Task: estimate the r²SCAN+rVV10 result for a surface O atom (bonded to 3 Al; accepting an H bond from O; 2.9 Å below the adsorbate-free surface's top heavy atom) beside intact adsorbed Al(NMe2)3 on non-crystalline Al₂O₃ carrying 7.2 OH per nm² of surface (coverage 0.90 per nm²) (remark: one small patch, and a learned potential made the glass; the surface is metastable, as it has a lower form; at best metastable, as a reacted form is lower; a bond of the surface opens).
Answer: d_min(O–Al) 1.81 Å, largest bond length d(O–Al) 1.91 Å and hydrogen-bond distance to the H of the donor O–H group 1.57 Å